HSE06 on r2SCAN geometries run on cubic germanium (space group #227), O interstitial at the 30° Shockley partial dislocation, Burgers vector 1/6⟨112⟩, line along ⟨110⟩, glide plane (111), core structure: glide set, with its core atoms paired along the line, one defect per 16.1 Å of line (remark: the same calculation in r2SCAN missed its lab check in Si; an electronic state is unsure) finished: segregation energy to the dislocation with E_F at VBM + 0.11 eV, sign chosen so that positive means attraction = 0.83 eV, segregation energy to the dislocation with E_F at VBM + 0.61 eV, sign chosen so that positive means attraction = 0.83 eV
r²SCAN run on cubic silicon (space group #227), Rh replacing Si at the 90° Lomer dislocation, Burgers vector 1/2⟨110⟩, line along ⟨110⟩, glide plane (001), core structure: 5/7 ring, one defect per 15.4 Å of line (remark: this method missed its lab check; the crystal between the cell's cores is strongly sheared) finished: binding energy to the dislocation (positive = attractive) for a mid-gap Fermi level, charge state -1 at the core and +1 in the bulk = 0.85 eV, E_b to the dislocation (q = +1, E_b > 0 attractive) = 0.32 eV, E_b to the dislocation (q = 0, E_b > 0 attractive) = 0.71 eV, E_b to the dislocation (q = -1, E_b > 0 attractive) = 1.23 eV
HSE06 on r2SCAN geometries run on cubic gallium(III) arsenide (space group #216), Zn interstitial at the As-core 30° Shockley partial dislocation, Burgers vector 1/6⟨112⟩, line along ⟨110⟩, glide plane (111), core structure: glide set, with its core atoms paired along the line, one defect per 16.0 Å of line (remark: the same calculation in r2SCAN missed its lab check in Si) finished: segregation energy to the dislocation with E_F at VBM + 0.12 eV, sign chosen so that positive means attraction = 0.94 eV, segregation energy to the dislocation with E_F at VBM + 0.93 eV, sign chosen so that positive means attraction = 2.27 eV
RPBE on PBEsol geometries run on W (space group Im-3m), Rh on W's site at the 1/2⟨111⟩ screw dislocation, Burgers vector 1/2⟨111⟩, line along ⟨111⟩, one defect per 8.2 Å of line (remark: the same calculation in r2SCAN missed its lab check) finished: dislocation binding energy E_b (E_b > 0 means attraction) = 1.06 eV
dielectric-dependent r2SCAN hybrid on r2SCAN geometries run on hexagonal gallium(III) nitride (space group #186), Mn_Ga at an a-type edge threading dislocation, Burgers vector 1/3⟨11-20⟩, line along [0001], glide plane (1-100), core structure: 5/7 ring, one defect per 10.4 Å of line (remark: the same calculation in r2SCAN missed its lab check in Si) finished: binding energy to the dislocation, positive if they attract, Fermi level 51% of the way up the gap, charge +1 at the core and -1 in the bulk = 0.95 eV
PBEsol run on cubic rhodium metal (space group #225), Au solute substituting for Rh at the 60° dislocation with Burgers vector 1/2⟨110⟩, Burgers vector 1/2⟨110⟩, line along ⟨110⟩, glide plane (111), one defect per 8.0 Å of line (remark: the same calculation in r2SCAN missed its lab check in other metals) finished: dislocation binding energy E_b (E_b > 0 means attraction) = 0.45 eV
r2SCAN on PBEsol geometries run on cubic niobium metal (space group #229), substitutional Mn (Nb site) at the 1/2⟨111⟩ dislocation of screw character, Burgers vector 1/2⟨111⟩, line along ⟨111⟩, one defect per 8.5 Å of line (remark: this method missed its lab check in other metals; only the best place tried, as it's hardly bound or is repelled) finished: dislocation binding energy E_b (E_b > 0 means attraction) = 0.00 eV
r2SCAN on PBEsol geometries run on hexagonal ruthenium metal (space group #194), sulfur on the ruthenium site at the prism-plane a-type edge dislocation, Burgers vector 1/3⟨11-20⟩, line along [0001], glide plane (1-100), one defect per 8.5 Å of line (remark: this method missed its lab check in other metals) finished: dislocation binding energy E_b (E_b > 0 means attraction) = 2.84 eV